formula; space group; system; method; remark; result
BeZn3S2TeSe; Amm2; -; PET-OMat-S+D3(BJ) (machine-learned potential); -; K0 68 GPa
ordered Mg0.4Hg0.2Zn0.4O; R3m; external pressure of 12 GPa; optPBE-vdW; doubtful: the gap is so narrow that the bands may be crossed or inverted; theoretical E_gap 0.1 eV
BeHg2Zn2Se5; I-4m2; -; DFT-r2SCAN; -; theoretical E_gap 0.8 eV
TaAgPd; Ama2; -; SOGGA; -; "DOS near EF (about ±0.4 eV) 0.510 states/eV per atom; G_Hill 73.41 GPa; modulus of elasticity (Hill average) 197.1 GPa; maximum zone-centre phonon frequency ω_max of the modelled cell 207.0 cm^-1; mixing enthalpy with respect to Cmcm TaPd2 and Cmcm TaAg2 -33.54 meV/atom; νH 0.343"
AlBN2; Cm; under biaxial strain of +0.5% in the (010) plane; SCAN+rVV10; -; atomic volume 9 Å^3/atom
LaCu4In2; I4/mmm; -; DFT-PBEsol; -; atomic volume 17 Å^3/atom
HgN2; C2/m; -; DFT-PBEsol; doubtful: two programs disagree under PBEsol; "one-third of the trace of the high-frequency dielectric tensor 6.491; n∞ (orientational average) 2.548"
Fe4Al3; I4/mmm; -; PET-OMat-S (machine-learned potential); -; "C44 112.2 GPa; νH 0.273; polycrystalline longitudinal sound velocity 5.931 km s⁻¹; transverse elastic wave velocity in the polycrystal 3.314 km s⁻¹; Debye temperature derived from elastic moduli 473.0 K"